Crystal & Space group & System & Theory & Remark & ΔE$_{sub}$ [eV] \\
\hline
triclinic RbICl & P$\bar{1}$ & $\mathrm{Na_{Rb}}$, substitution level 1/10 & BEEF-vdW & doubtful: it includes the strain energy of another functional's geometry & 0.7 \\
trigonal Pd$_2$Si & P31m & $\mathrm{Ge_{Pd}}$ (4-fold site), substitution level 1/18 & PET-MAD-S 1.6 (machine-learned potential) & - & 2.7 \\
PtTe & R-3m & Al substituting for Pt, 1 in 14 & PET-OMAD-S (machine-learned potential) & doubtful: it includes the strain energy of another functional's geometry & 0.0 \\
tetragonal HgZnSe$_2$ & I$\bar{4}$2d & $\mathrm{Ga_{Zn}}$, substitution level 1/8 & DFT (LDA) & doubtful: it includes the strain energy of another functional's geometry & 0.7 \\
CaMgY2 & P4mm & Zr substituting for Ca, 1 in 8 & DFT-r2SCAN & - & 0.8 \\
monoclinic Ti$_5$NbCo$_6$ & C2/m & $\mathrm{Ir_{Co}}$ (next to 5 Co, 2 Nb and 6 Ti), substitution level 1/12 & DFT-PBEsol & doubtful: it relaxed to a cell whose proportions differ from the given one's by over 8% & -0.8 \\
cubic ZrNiCuAl & F$\bar{4}$3m & $\mathrm{Fe_{Cu}}$, substitution level 1/8 & DFT-HSE06 & doubtful: it includes the strain energy of another functional's geometry & 0.7 \\
TaCrN & P31m & S substituting for N (site 2 of 2), 1 in 9 & DFT-PBEsol & - & 0.9 \\
cubic LiTaCoGa & F$\bar{4}$3m & $\mathrm{Hf_{Ta}}$, substitution level 1/8 & DFT (LDA) & doubtful: it includes the strain energy of another functional's geometry & -0.2 \\
Ag4Al3 & I4mm & Pb substituting for Al (site 1 of 3), 1 in 15 & DFT-HSE06 & doubtful & 0.9 \\
alpha-Bi$_2$Te$_3$ & - & $\mathrm{Ta_{Bi}}$, substitution level 1/14 & r2SCAN+rVV10 & doubtful & 1.0 \\
rhombohedral HgGeF$_6$ & R$\bar{3}$ & $\mathrm{Zn_{Hg}}$, substitution level 1/4 & r2SCAN+D3(BJ)-ATM & - & -2.7 \\
TaWS$_3$Se & - & $\mathrm{P_{S}}$ (site 1 of 3) in a sheet, substitution level 1/18 & DFT-r2SCAN & - & 1.9 \\
Ba4Ta2O9 & P63/m & H substituting for O (5-fold site), 1 in 18 & optB86b-vdW & doubtful: it includes the strain energy of another functional's geometry & 5.5 \\
tetragonal NaBGeO$_4$ & I$\bar{4}$ & $\mathrm{Pb_{Na}}$, substitution level 1/8 & DFT-r2SCAN & - & 5.3 \\
WCo & P63/mmc & Al substituting for Co, 1 in 18 & SOGGA & - & 0.0 \\